Computed values

Formula	Symmetry	System	Method	Remark	Result
NiSi2	Fm-3m	Os solute, chemical-potential range limited by precipitation of the pure elements or by vacancies forming spontaneously, without other compounds as competing phases	PBEsol on r2SCAN geometries	the same calculation in r2SCAN missed its lab check	equilibrium activation energy Q for diffusion via Ni vacancies in the Ni-rich limit, measured from its lowest-energy site 6.80 eV; activation energy for Ni-vacancy-mediated diffusion at equilibrium under Si-rich conditions, referenced to the most stable site 5.45 eV
Ni2Al3	P-3m1	dissolved Sn, rich limits set by the pure elements or spontaneous vacancies, ignoring other compounds	optB86b-vdW on r2SCAN geometries	the same calculation in r2SCAN missed its lab check; this route is in doubt	equilibrium activation energy Q for diffusion via Ni vacancies in the Ni-rich limit, measured from its lowest-energy site 6.61 eV; activation energy for Al-vacancy-mediated diffusion at equilibrium under Ni-rich conditions, referenced to the most stable site 2.45 eV; activation energy for Ni-vacancy-mediated diffusion at equilibrium under Al-rich conditions, referenced to the most stable site 2.49 eV; equilibrium activation energy Q for diffusion via Al vacancies in the Al-rich limit, measured from its lowest-energy site 3.48 eV